Ba3TaN3 (space group Cmcm, No. 63) was studied in r²SCAN, where its conduction-band effective mass equals 0.43 m₀. RhSbSe4 (space group C2/m, No. 12) was studied in r2SCAN+D3(BJ), where its conduction-band effective mass equals 1.59 m₀. Within GGA-PBEsol, Rb6Tl3As2P (space group C2) (remark: doubtful: the gap is so narrow that the bands may be inverted) is found to have a conduction-band effective mass of 0.38 m₀. Pb4SeTe2S (space group Cmmm) was studied in TASK (remark: doubtful), where its conduction-band effective mass equals 0.20 m₀.